{"compound": "Ti5Ru4Ga", "space_group": "P4/mmm", "system": "Al on the Ga site, 1 in 4", "method": "PBEsol", "density of states within about 0.4 eV of the Fermi energy [states/eV per atom]": 0.583}
{"compound": "ScV4Ru5", "space_group": "P4/mmm", "method": "PET-OMAD-S (machine-learned potential)", "average volume per atom [A^3/atom]": 14}
{"compound": "Hf2Sn2S3Se5", "space_group": "P3m1", "system": "neutral Hf vacancy defect (next to 6 Se), 36-atom cell, from the pure elements", "method": "LDA", "remark": "doubtful: it includes the strain energy of another functional's geometry", "E_f [eV]": 7.5}
{"compound": "LiCd2GaS4", "space_group": "I-42m", "system": "neutral Li vacancy defect, 32-atom cell", "method": "GAM", "total magnetic moment per cell [μ_B]": 0.999, "largest on-site spin moment [μ_B]": 0.146}
{"compound": "Rb2CaH4", "space_group": "I4/mmm", "method": "HSE06", "calculated band gap E_g [eV]": 4.4}
{"compound": "Ba2Cu2Cd2S5", "space_group": "C2/m", "method": "r²SCAN", "harmonic average of the effective mass of holes over crystal directions [m_e]": 0.728}
{"compound": "(11-20)-oriented YNi2CuGa4 surface", "space_group": "R-3m", "system": "6.1 Å film", "method": "r2SCAN+rVV10", "surface energy per unit area [J/m²]": 1.5}
{"compound": "alpha-rhombohedral boron", "system": "Co on a lattice site (7-fold site), 1 in 48", "method": "HSE06", "remark": "doubtful: it includes the strain energy of another functional's geometry", "substitutional energy [eV]": 1.5}